Task: estimate the PBEsol ΔSCF on r2SCAN+rVV10 geometries result for an O atom (bonded to C and Si; one of 3 alike) of intact adsorbed Si(OEt)4 on a-Al₂O₃ (7.2 OH/nm²) (θ = 0.45 nm⁻²) (remark: not checked against measurements; one small patch, and a learned potential made the glass; the surface is metastable, as it has a lower form).
Answer: core-level O 1s binding-energy shift (relative to O bonded to C and Si in gaseous Si(OEt)4) 0.40 eV

Task: estimate the HSE06 ΔSCF result for an O atom (bonded to 3 Al at 1.80 to 2.09 Å; 3.9 Å from the defect's centre; 2.7 Å into the amorphous Al2O3 from the interface) at interstitial H (charge +1; 0.1 Å into the amorphous Al2O3 from the interface) in a stack of amorphous Al2O3 on amorphous SiO2 (remark: atoms' shifts narrowly missed their lab check; one small model of the interface; includes a wider rearrangement of the stack).
Answer: core-level O 1s binding-energy shift (relative to the same atom without the defect) 1.36 eV

Task: estimate the PBEsol ΔSCF on HSE06 geometries result for an O atom (bonded to 2 Si at 1.62 to 1.68 Å with an angle of 140°; 2.7 Å from the defect's centre; 0.3 Å into the Si from the interface) at a Si vacancy (charge -2; 2.9 Å into the Si from the interface) in a stack of SiO₂/Si(110) (remark: atoms' shifts narrowly missed their lab check; one small model of the interface).
Answer: core-level O 1s binding-energy shift (relative to the same atom without the defect) -0.56 eV, initial-state part of the O 1s shift (relative to the same atom without the defect) -0.41 eV and final-state (screening) part of the O 1s shift (relative to the same atom without the defect) -0.15 eV

Q: What does HSE06 ΔSCF on r2SCAN geometries give for an O atom (neighbours Ga at 1.84 Å (which has 4 O), Ga at 1.85 Å (4 O), Zn at 1.98 Å (4 O)) in amorphous In-Ga-Zn-O (In:Ga:Zn = 2:1:2) (defect-free, melt-quenched sample 7) (remark: not checked against measurements; a learned potential made the glass)?
A: The core-level O 1s binding-energy shift (relative to its element's mean in the defect-free film) is 0.72 eV.

Q: What does r2SCAN ΔSCF give for an O atom (neighbours Ga at 1.85 Å (which has 4 O), Zn at 2.02 Å (4 O), Ga at 2.15 Å (6 O), In at 2.17 Å (5 O); 3.77 Å from the defect) at an O vacancy (charge +2; the missing O was bonded to 1 In, 2 Ga and 1 Zn; nearest metals In at 2.0 Å, Ga at 2.0 Å, Zn at 2.2 Å, Ga at 2.4 Å and Ga at 3.4 Å) in amorphous In-Ga-Zn-O (In:Ga:Zn = 2:3:1) (remark: not checked against measurements; a learned potential made the glass; includes a lasting rearrangement of the glass; without the cell's charged background, about 0.2 eV higher per unit of positive charge)?
A: The core-level O 1s binding-energy shift (relative to its element's mean in the defect-free film) is 0.25 eV.

Q: What does HSE06 ΔSCF on r2SCAN geometries give for an O atom (neighbours Ga at 1.86 Å (which has 4 O), Ga at 1.90 Å (4 O), In at 2.09 Å (5 O); 2.36 Å from the defect) at an O vacancy holding one H (charge +1; as H on metal; the missing O was bonded to 1 In and 2 Ga; nearest metals Ga at 1.7 Å, In at 2.1 Å, Ga at 2.3 Å, Ga at 3.2 Å and Ga at 3.4 Å) in amorphous In-Ga mixed oxide with a molar In-to-Ga ratio of 1:5 (remark: not checked against measurements; a learned potential made the glass; without the cell's charged background, about 0.2 eV higher per unit of positive charge)?
A: The core-level O 1s binding-energy shift (relative to its element's mean in the defect-free film) is 0.62 eV.

Q: What does PBEsol ΔSCF on HSE06 geometries give for an O atom (bonded to 1 Al at 1.80 Å, 1 Ga at 1.90 Å and 2 Zn at 2.01 to 2.19 Å; 2.6 Å from the defect's centre; 0.4 Å into the amorphous Al2O3 from the interface) at an O vacancy with added N (charge +2; spin moment 1 μB; 0.6 Å into the amorphous InGaZn4O7 from the interface) in a stack of Al₂O₃ on InGaZn₄O₇ (both amorphous) (remark: atoms' shifts narrowly missed their lab check; one small model of the interface; the mean of any spin-split line; includes a wider rearrangement of the stack)?
A: The core-level O 1s binding-energy shift (relative to the same atom without the defect) is 0.11 eV.

Q: What does HSE06 ΔSCF on r2SCAN geometries give for an O atom (neighbours Ga at 1.91 Å (which has 4 O), Zn at 2.01 Å (3 O), Zn at 2.01 Å (4 O), Zn at 2.01 Å (4 O); 2.94 Å from the defect) at an O vacancy holding one H (charge +1; as H on metal; the missing O was bonded to 1 Ga and 3 Zn; nearest metals Zn at 1.7 Å, Zn at 2.3 Å, Zn at 2.5 Å, Zn at 2.6 Å and Ga at 3.3 Å) in amorphous Ga-Zn mixed oxide with a molar Ga-to-Zn ratio of 1:2 (remark: not checked against measurements; a learned potential made the glass; includes a lasting rearrangement of the glass; without the cell's charged background, about 0.2 eV higher per unit of positive charge)?
A: The core-level O 1s binding-energy shift (relative to its element's mean in the defect-free film) is 0.19 eV.

Q: What does LAK ΔSCF on r2SCAN geometries give for a random atom in amorphous In-Ga mixed oxide with a molar In-to-Ga ratio of 1:2 (pristine structure) (remark: not checked against measurements; a learned potential made the glass)?
A: The core-level O 1s binding-energy shift (relative to its element's mean in the defect-free film, mean over 64 sites) is -0.02 eV, the core-level O 1s binding-energy shift (relative to its element's mean in the defect-free film, lowest of 64 sites) is -0.88 eV, the core-level O 1s binding-energy shift (relative to its element's mean in the defect-free film, highest of 64 sites) is 1.14 eV, the scatter (1σ) of the core-level O 1s binding-energy shift (over 64 sites) is 0.45 eV, the core-level O 1s binding-energy shift (relative to its element's mean in the defect-free film, mean over the 12 sites where it's bonded to 3 Ga) is 0.33 eV and the core-level O 1s binding-energy shift (relative to its element's mean in the defect-free film, mean over the 16 sites where it's bonded to 2 In and 1 Ga) is -0.22 eV.

Task: estimate the PBEsol ΔSCF on r2SCAN+rVV10 geometries result for an O atom (in C5H13AlO; bonded to C and Al, and to Si of the surface) of reacted AlMe2(OiPr) (turned into C5H14AlO2 (with OH from the slab, on Si)) on Si0.5Ge0.5(100), with OH on each dimer's Si and H on its Ge, on alternate sides of the row (coverage 0.82 per nm²) (remark: not checked against measurements; one random arrangement of the alloy; other products may be lower).
Answer: core-level O 1s binding-energy shift (relative to O bonded to C and Al in gaseous AlMe2(OiPr)) 0.07 eV

Task: estimate the HSE06 ΔSCF on r2SCAN geometries result for an O atom (neighbours Ga at 1.83 Å (which has 4 O), Ga at 1.88 Å (4 O), Ga at 1.90 Å (4 O); 3.55 Å from the defect) at an O vacancy with one H 3.9 Å away (charge +1; as H on metal; the missing O was bonded to 3 Ga; the metals nearest to the vacant site are Ga at 1.8 Å, Ga at 2.1 Å, Ga at 2.4 Å, Ga at 2.9 Å and Ga at 3.2 Å) in amorphous Ga-Zn mixed oxide with a molar Ga-to-Zn ratio of 5:1 (remark: not checked against measurements; a learned potential made the glass; without the cell's charged background, about 0.2 eV higher per unit of positive charge).
Answer: core-level O 1s binding-energy shift (relative to its element's mean in the defect-free film) 0.70 eV

Task: estimate the HSE06 ΔSCF on r2SCAN geometries result for the O atom (of those within 4 Å) whose 1s level changes most at an O vacancy holding two H (charge 0) in amorphous In-Ga oxide (In:Ga = 2:1) (remark: not checked against measurements; a learned potential made the glass; some sites aren't minima in HSE06; some sites include a lasting rearrangement of the glass).
Answer: core-level O 1s binding-energy shift (relative to its element's mean in the defect-free film, mean over 8 sites) -0.09 eV, core-level O 1s binding-energy shift (relative to its element's mean in the defect-free film, lowest of 8 sites) -0.86 eV, core-level O 1s binding-energy shift (relative to its element's mean in the defect-free film, highest of 8 sites) 0.43 eV and scatter (1σ) of the core-level O 1s binding-energy shift (over 8 sites) 0.38 eV

Q: What does PBEsol ΔSCF on r2SCAN+rVV10 geometries give for an O atom (bonded to C and Ti, and to Hf of the surface; one of 2 alike) of intact adsorbed Ti(OiPr)4 on hydroxylated monoclinic HfO2(-111), with 2.3 terminal OH and 2.3 bridging OH per nm² (coverage 0.57 per nm²) (remark: not checked against measurements)?
A: The core-level O 1s binding-energy shift (relative to O bonded to C and Ti in gaseous Ti(OiPr)4) is -0.22 eV.

Q: What does HSE06 ΔSCF on r2SCAN geometries give for a Ti atom occupying a Hf lattice site complexed with a N atom occupying an O lattice site (TiHf–NO) in HZO (Pc) (polar orthorhombic phase, Hf and Zr in alternate (001) planes, charge +1, on the O site with 2 Hf at 2.04 to 2.14 Å and 1 Zr at 2.17 Å, atom: O with 1 N at 1.51 Å, 1 Ti at 1.92 Å and 1 Zr at 2.24 Å, 1.5 Å from the defect) (remark: such values missed their lab check)?
A: The core-level O 1s binding-energy shift (relative to the same site in the perfect crystal) is 2.01 eV and the core-level O 1s binding-energy shift (relative to the mean over O's sites in the perfect crystal) is 1.77 eV.

Q: What does LAK ΔSCF on r2SCAN geometries give for an O atom (neighbours In at 2.02 Å (which has 5 O), In at 2.13 Å (6 O), In at 2.16 Å (5 O), In at 2.51 Å (5 O); 2.73 Å from the defect) at an O vacancy holding one H (charge +1; as H on metal; the missing O was bonded to 2 In, 1 Ga and 1 Zn; nearest metals Ga at 1.8 Å, Zn at 2.1 Å, In at 2.2 Å, In at 2.5 Å and In at 3.4 Å) in amorphous In-Ga-Zn-O (In:Ga:Zn = 3:2:1) (remark: not checked against measurements; a learned potential made the glass; without the cell's charged background, about 0.2 eV higher per unit of positive charge)?
A: The core-level O 1s binding-energy shift (relative to its element's mean in the defect-free film) is 0.44 eV.

Task: estimate the LAK ΔSCF on r2SCAN geometries result for an O atom (of a hydroxyl; neighbours In at 2.23 Å (which has 5 O), In at 2.27 Å (6 O), In at 2.42 Å (6 O); H at 0.993 Å; 0.99 Å from the defect) at interstitial H (charge -1; as a hydroxyl; nearest metals In at 2.6 Å, In at 2.7 Å, In at 2.7 Å, In at 2.8 Å and In at 2.9 Å) in glassy In₂O₃ (remark: a learned potential made the glass; it may ionize in a larger cell; metals trap two of the electrons, and in HSE06 such forms are almost never as stable as charge +1; includes a lasting rearrangement of the glass; without the cell's charged background, about 0.2 eV higher per unit of positive charge).
Answer: core-level O 1s binding-energy shift (relative to its element's mean in the defect-free film) 0.73 eV

Task: estimate the r2SCAN ΔSCF on r2SCAN+rVV10 geometries result for an O atom (in CO; bonded to C, and to 3 Ta of the surface) of reacted CO2 (split into CO (on Ta) and O (on Ta)) on pristine tantalum (110) substrate (θ = 0.81 nm⁻²) (remark: not checked against measurements; other products may be lower).
Answer: core-level O 1s binding-energy shift (relative to O bonded to C in gaseous CO2, after adding the adsorbate-free surface's work function) -4.22 eV, initial-state part of the O 1s shift (relative to O bonded to C in gaseous CO2, after adding the adsorbate-free surface's work function) 0.76 eV and final-state (screening) part of the O 1s shift (relative to O bonded to C in gaseous CO2, after adding the adsorbate-free surface's work function) -4.98 eV

Task: estimate the r2SCAN ΔSCF result for the O atom (of those within 4 Å) whose 1s level changes most at an O vacancy (charge +2) in amorphous In-Ga-Zn-O (In:Ga:Zn = 3:1:1) (remark: not checked against measurements; a learned potential made the glass; without the cell's charged background, about 0.2 eV higher per unit of positive charge; some sites aren't minima in HSE06; some sites include a lasting rearrangement of the glass).
Answer: core-level O 1s binding-energy shift (relative to its element's mean in the defect-free film, mean over 34 sites) 0.51 eV, core-level O 1s binding-energy shift (relative to its element's mean in the defect-free film, lowest of 34 sites) -0.32 eV, core-level O 1s binding-energy shift (relative to its element's mean in the defect-free film, highest of 34 sites) 1.48 eV, core-level O 1s binding-energy shift (relative to its element's mean in the defect-free film, mean over the 5 sites where it's bonded to 2 In, 1 Ga and 1 Zn) 0.69 eV and core-level O 1s binding-energy shift (relative to its element's mean in the defect-free film, mean over the 4 sites where it's bonded to 3 In) 0.17 eV

Task: estimate the r2SCAN ΔSCF on HSE06+D3(BJ) geometries result for an O atom (bonded to 2 Al at 1.73 to 1.76 Å with an angle of 116°; 3.5 Å from the defect's centre; 1.7 Å into the amorphous Al2O3 from the interface) at an O dangling bond (backed by two Al) (charge +1; 0.1 Å into the amorphous Al2O3 from the interface) in a stack of amorphous Al2O3 on monolayer MoS2 (remark: atoms' shifts narrowly missed their lab check; one small model of the interface; includes a wider rearrangement of the stack; atoms move off their sites; the defect has rebonded away from its first site).
Answer: core-level O 1s binding-energy shift (relative to the mean line inside the amorphous Al2O3 without the defect) -1.12 eV

Q: What does r2SCAN ΔSCF on HSE06 geometries give for an O atom (bonded to 1 H at 0.98 Å and 2 Al at 1.86 to 1.93 Å; bonded to the added H; 2.3 Å into the amorphous Al2O3 from the interface) at an O vacancy with added 2 H (charge +2; 1.0 Å into the amorphous Al2O3 from the interface) in a stack of Al₂O₃/Si(001) (remark: atoms' shifts narrowly missed their lab check; one small model of the interface; includes a wider rearrangement of the stack; the passivant doesn't stay bonded at the defect)?
A: The core-level O 1s binding-energy shift (relative to the same atom without the defect) is 2.54 eV.

Task: estimate the HSE06 ΔSCF on r2SCAN geometries result for an O atom (of a hydroxyl; neighbours Ga at 1.89 Å (which has 4 O), Zn at 2.03 Å (4 O), Zn at 2.35 Å (3 O); H at 1.002 Å; 1.0 Å from the defect) at interstitial H (charge -1; as a hydroxyl; nearest metals Ga at 2.5 Å, Zn at 2.5 Å, Zn at 2.5 Å, Zn at 2.6 Å and Ga at 2.7 Å) in amorphous Ga-Zn mixed oxide with a molar Ga-to-Zn ratio of 2:1 (remark: a learned potential made the glass; metals trap two of the electrons; includes a lasting rearrangement of the glass; without the cell's charged background, about 0.2 eV higher per unit of positive charge).
Answer: core-level O 1s binding-energy shift (relative to its element's mean in the defect-free film) 1.35 eV

Q: What does RPBE ΔSCF on r2SCAN+rVV10 geometries give for an O atom (in CO; bonded to C; one of 2 alike) of reacted Cr(CO)6 (split into C4CrO4 (on Ir), CO2 (with O from the slab, with no bond to the surface) and CO (on Ir)) on O-covered Ir(111) (0.25 ML, fcc sites, 2×2) (θ = 0.98 nm⁻²) (remark: not checked against measurements; other products may be lower)?
A: The core-level O 1s binding-energy shift (relative to O bonded to C in gaseous Cr(CO)6, after adding the adsorbate-free surface's work function) is -2.36 eV.

Task: estimate the r2SCAN ΔSCF on HSE06 geometries result for an O atom (bonded to 2 Si at 1.58 to 1.70 Å with an angle of 133°; 3.1 Å from the defect's centre; 2.8 Å into the amorphous SiO2 from the interface) at an O vacancy with added 2 F (charge -2; 0.2 Å into the amorphous SiO2 from the interface) in a stack of (001)-oriented monoclinic HfO₂ on amorphous SiO₂ (remark: atoms' shifts narrowly missed their lab check; one small model of the interface; atoms move off their sites; includes this model's interface dipole).
Answer: core-level O 1s binding-energy shift (relative to the mean line inside the monoclinic HfO2 without the defect) -0.60 eV

Q: What does HSE06 ΔSCF give for an O atom (bonded to 3 Hf at 2.00 to 2.28 Å; 2.4 Å from the defect's centre; 4.5 Å into the amorphous HfO2 from the interface) at an O vacancy (charge +2; 3.7 Å into the amorphous HfO2 from the interface) in a stack of HfO₂ on InGaZnO₄ (both amorphous) (remark: atoms' shifts narrowly missed their lab check; one small model of the interface; includes a wider rearrangement of the stack)?
A: The core-level O 1s binding-energy shift (relative to the mean line inside the amorphous HfO2 without the defect) is 0.91 eV.